Calculated properties

Task: estimate the HSE06 result for a vacancy of Si next to interstitial F in diamond cubic Si (Fd-3m) (charge 0, spin 1/2, about Cs symmetry, nucleus: Si with 4 Si at 2.34 to 2.37 Å, 6.06 Å from the atom with the most spin, mean of 2 alike) (remark: the isotropic part lacks core polarization).
Answer: ²⁹Si a_iso -13.8 MHz and axial spin-dipolar term b of the ²⁹Si A-tensor (A∥ = a_iso + 2b) -2.15 MHz